compound, space group, functional, remark, enthalpy of mixing ΔH_mix from the I41md end members NbAs and TaAs [meV/atom]
ordered Ta0.25Nb0.75As, "C2, No. 5", mBEEF, doubtful: it includes the strain energy of another functional's geometry, -1.505